crystal, case, theory, remark, result
"CH2NH2 adsorbed on the ScSi (010) face terminated by scandium and silicon (c axis shortest, b axis longest)", -, rev-vdW-DF2, this method missed its lab check, "formation energy taking CH4(g), NH3(g) and H2(g) as reference states 0.33 eV"
"SiH2Cl on Cl-covered, Si-terminated TiSi2(111) (C54 phase, Cl coverage 10.3 nm⁻²)", surface cell area 1.36 nm², optB88-vdW//rev-vdW-DF2, the same calculation in rev-vdW-DF2 missed its lab check on clean surfaces; the surface itself rearranges; an adsorbed state may be short-lived; the layer has a lower arrangement that the search missed; may include a further rebuilding of the surface, "formation energy taking SiH4(g), HCl(g) and H2(g) as reference states -1.15 eV; change in E_ads with respect to the pristine surface (positive = less strongly bound) 0.20 eV"
SiClI adsorbed on CoSi(100) exposing both Co and Si atoms, -, RPBE//rev-vdW-DF2, the same calculation in rev-vdW-DF2 missed its lab check, "formation energy ΔEf with respect to gaseous HCl, SiH4, HI and H2 -1.99 eV"
N on O's site in amorphous In-Ga-Zn oxide (In:Ga:Zn = 5:1:3), "at an O site originally bonded to Zn at 1.99 Å, In at 2.08 Å, Zn at 2.12 Å, In at 2.19 Å, Fermi level at the conduction band minimum, against ½N2 and ½O2", DFT (r2SCAN), "a learned potential made the glass; not checked against measurements, and a related check on crystals missed; a single hole may be bound too weakly; one site in one model; may include the glass's own relaxation", charged-state formation energy (q = 0) 4.42 eV
interstitial oxygen in amorphous indium gallium zinc oxide (In:Ga:Zn = 3:1:1), "at a site where it rests at charge 0 as a peroxide ion, with O bonded to In at 2.16 Å, In at 2.19 Å, and O bonded to In at 2.16 Å, In at 2.19 Å, Zn at 2.48 Å, Fermi level at the conduction band minimum, against ½O2", hybrid DFT (HSE06), "a learned potential made the glass; not checked against measurements, and a related check on crystals missed; a single hole may be bound too weakly; one site in one model", charged-state formation energy (q = -1) 0.40 eV
"chlorine interstitial (Cl_i) in low-density amorphous InGaZnO4, density 4.75 g/cc", "where the charge -1 state is a chloride ion with Cl bound to one Zn at 2.60 Å and one In at 2.65 Å, Fermi energy at the conduction band edge, relative to half a Cl2 molecule", hybrid DFT (HSE06), a learned potential made the glass; not checked against measurements; one site in one model, charged-state formation energy (q = -1) -1.35 eV
substitutional F on the O site in amorphous Ga-Zn-O (Ga:Zn = 1:2), "O site with original O–Zn bond lengths of 1.95, 1.97, 2.00 and 2.02 Å, EF at the CBM, referenced to ½F2 and ½O2", HSE06 (relaxed in HSE06), a learned potential made the glass; not checked against measurements; one site in one model; includes a lasting rearrangement of the glass, charged-state formation energy (q = -1) 0.73 eV
amorphous Ga-Zn-O (Ga:Zn = 1:1) containing one interstitial N2 molecule, "adjacent to a void, where the charge 0 state is an N2 molecule with no metal bound to either N, Fermi energy at the conduction band edge, relative to gaseous N2", DD-PBE0, a learned potential made the glass; not checked against measurements; without dispersion; one site in one model, charged-state formation energy (q = 0) 0.91 eV